Computed values

crystal  system  theory  lowest harmonic vibrational frequency [cm-1]
gaseous Hf(C8H13O3)2(OiPr)2 (C8H13O3 has SMILES CC([O-])=CC(=O)OC(C)(C)C)  from the C2/c structure with 2 formula units per primitive unit cell  rev-vdW-DF2  14
gaseous VF5  from the crystal with space group Pnma, 8 formula units per primitive cell  rev-vdW-DF2  112
gaseous Ba(C5Me5)2(C4H13N3) (C4H13N3 has SMILES NCCNCCN)  from the crystalline phase in C2/c with Z<sub>prim</sub> = 4, one ordered configuration of the disordered structure  rev-vdW-DF2  7